Computed values

1. Ba3Si6O9N4 (P3, no. 143), missing oxygen atom: the study of a defect in DD-RSH-CAM (with r2SCAN's lattice and size correction) acceptor charge transition level (CTL) of the defect above EV in DD-RSH-CAM 6.70 eV, DD-RSH-CAM depth of the defect's deepest level from the nearer band edge 3.52 eV, anion vacancy donor level below the conduction band minimum (DD-RSH-CAM) 4.23 eV
2. AgScCl4 (Cmmm), Mg on Sc's site: the study of a defect in DD-RSH-CAM (in r2SCAN's lattice) acceptor charge transition level (CTL) of the defect above EV in DD-RSH-CAM 1.04 eV, DD-RSH-CAM depth of the defect's deepest level from the nearer band edge 1.04 eV
3. SrBi2O4 (C2/m, no. 12), hydrogen interstitial: the study of a defect in DD-RSH-CAM (with r2SCAN+rVV10's lattice and size correction) acceptor charge transition level (CTL) of the defect above EV in DD-RSH-CAM 4.24 eV, DD-RSH-CAM depth of the defect's deepest level from the nearer band edge 0.56 eV, EC − ED of interstitial hydrogen (DD-RSH-CAM) 0.56 eV, E_f(H_i⁺) at the VBM (DD-RSH-CAM, relative to H2 gas) -2.88 eV
4. ordered Sr0.75Ca0.25O (Pm-3m, no. 221), hydrogen interstitial: the study of a defect in DD-RSH-CAM (on r2SCAN's structures) acceptor charge transition level (CTL) of the defect above EV in DD-RSH-CAM 4.58 eV, DD-RSH-CAM depth of the defect's deepest level from the nearer band edge 1.94 eV, EC − ED of interstitial hydrogen (DD-RSH-CAM) 1.94 eV
5. LiBeB5As (C2/m), Ge on As's site: the study of a defect in DD-RSH-CAM (with r2SCAN+rVV10's lattice and size correction) acceptor charge transition level (CTL) of the defect above EV in DD-RSH-CAM 0.74 eV, DD-RSH-CAM depth of the defect's deepest level from the nearer band edge 0.74 eV